1. 4H-SiC, vacancy-hydrogen pair (v$_{Si}$–H$_{i}$), h configuration on the Si sublattice, M(q = 0) = 1 μ_B, M(q = -1) = 2 μ_B: r²SCAN (remark: may be a broken-symmetry spin state; the spin is unsure; such barriers missed their lab check, and real ones can be far lower) classical electron capture barrier at charge 0 from the configuration coordinate diagram 1.73 eV, Marcus-theory energy barrier to electron capture, initial charge 0 1.72 eV, classical activation energy for hole capture at charge -1, from the CC diagram 0.70 eV, activation barrier for capture of a hole at charge -1, Marcus model 0.63 eV
2. ZnO, silver-vacancy pair (Ag$_{Zn}$–v$_{O}$), total spin moment of 1 μB in the +2 charge state and 0 μB in the +1 charge state: HSE (remark: one vibration describes it poorly; such barriers missed their lab check, and real ones can be far lower) classical electron capture barrier at charge +2 from the configuration coordinate diagram 1.11 eV, classical activation energy for hole capture at charge +1, from the CC diagram 0.13 eV
3. monoclinic HfO2 (space group P21/c), Ti on Hf's site next to interstitial H, net spin 1 μB at charge 0 and 0 μB at charge -1, in a metastable form at charge 0: DD-r2SCAN (remark: one charge is never the lowest (negative U); a lower electronic state was found; one vibration describes it poorly; such barriers missed their lab check, and real ones can be far lower) classical electron capture barrier at charge 0 from the configuration coordinate diagram 0.67 eV, Marcus-theory energy barrier to electron capture, initial charge 0 0.14 eV
4. cubic Y2O3 (space group Ia-3), Zn on Y's site, on the Y site with 6 O neighbours at a mean 2.28 Å, net spin 3 μB at charge +2 and 2 μB at charge +1, in a metastable form at charge +1: HSE (remark: the same atoms are lower as another defect; the spin is unsure; the carrier changes its orbital on the way; the host also self-traps holes; such barriers missed their lab check, and real ones can be far lower) classical activation energy for hole capture at charge +1, from the CC diagram 0.11 eV
5. Si, substitutional gold next to vanadium in an interstitial position, total spin moment of 1 μB in the +1 charge state and 2 μB in the 0 charge state: HISS (remark: may be a broken-symmetry spin state; the carrier changes its orbital on the way; from an extrapolated curve; such barriers missed their lab check, and real ones can be far lower) classical activation energy for hole capture at charge 0, from the CC diagram 0.18 eV
6. AlN, titanium replacing aluminum, total spin moment of 0 μB in the +1 charge state and 1 μB in the 0 charge state: DD-r2SCAN (remark: from an extrapolated curve; such barriers missed their lab check, and real ones can be far lower) classical electron capture barrier at charge +1 from the configuration coordinate diagram 1.02 eV
7. GaN, magnesium-vacancy pair (Mg$_{Ga}$–v$_{Ga}$), total spin moment of 2 μB in the +2 charge state and 1 μB in the +1 charge state: r²SCAN (remark: the same atoms are lower as another defect; one charge would lose its carrier to a band; such barriers missed their lab check, and real ones can be far lower) classical activation energy for hole capture at charge +1, from the CC diagram 0.15 eV
8. low quartz (SiO$_{2}$), arsenic-carbon pair (As$_{Si}$–C$_{O}$), total magnetization (μB): 0 for q = -1, 1 for q = -2, metastable minimum for q = -1: r²SCAN (remark: it has rearranged away from the named sites; one charge is never the lowest (negative U); the pair isn't bound at some charges; the carrier changes its orbital on the way; from an extrapolated curve; such barriers missed their lab check, and real ones can be far lower) classical electron capture barrier at charge -1 from the configuration coordinate diagram 0.38 eV, Marcus-theory energy barrier to electron capture, initial charge -1 0.30 eV, activation barrier for capture of a hole at charge -2, Marcus model 1.28 eV